{"compound": "Ga0.1875In0.8125As/GaSb0.75As0.25 heterostructure on InP(001)", "method": "HSE06 + SOC", "E_c(second layer) - E_c(first layer) [eV]": 0.742, "E_v(first layer) - E_v(second layer) [eV]": -0.529, "calculated band gap of the first layer [eV]": 0.421, "calculated band gap of the second layer [eV]": 0.634}
{"compound": "Pnma ZrPtGe(001) on I4/mcm CoSn2(101)", "method": "r²SCAN+rVV10", "work of separation W_sep [J/m^2]": 2.23, "shortest interatomic distance across the interface [angstrom]": 2.48, "work function of the film minus that of the substrate [eV]": 0.161}